Crystal	Symmetry	Case	Theory	Remark	Result	expt.
rock-salt RbBr	Fm-3m	(110) surface, 4.8 Å film	PBEsol	-	electron affinity (EA) 1.59 eV	-
MgZnCl4	#10	nanosheet, 1 ML	PBE+D3(BJ)	-	cleavage energy 0.20 J m⁻²	-
(100) Ru3Co surface	#44	5.3 Å thick layer	PBEsol	-	nearest-neighbor distance averaged over all atoms 2.458 angstrom; distance between the top and bottom atomic planes of the slab 3.786 angstrom; shortest interatomic contact 2.440 angstrom	-
hcp Al	P63/mmc	(0001) surface, 7.0 Å film	MS2	-	work function φ 3.89 eV	Al (phase not stated): work function = 4.3 eV (typical, very clean surface)
W2Se3Te	#156	neutral vacant Se site (Va(Se)) (site 2 of 3), vs. pure elements, 24 atoms/cell	PET-OMAD-S (machine-learned potential)	doubtful: it includes the strain energy of another functional's geometry	E_form 3.29 eV	-
W3Ti2SiC6	#189	-	MACE-MPA-0 (machine-learned potential)	-	heat of formation -0.06 eV atom⁻¹	-
Cs2AgInCl6 double perovskite	Fm-3m	neutral Cs vacancy, 30-atom cell, from the pure elements	PBEsol	-	E_form 4.81 eV	-
NiAgCu2	P4mm	(110) surface, 5.7 Å film	PBEsol	-	surface energy σ 1.69 J m⁻²	-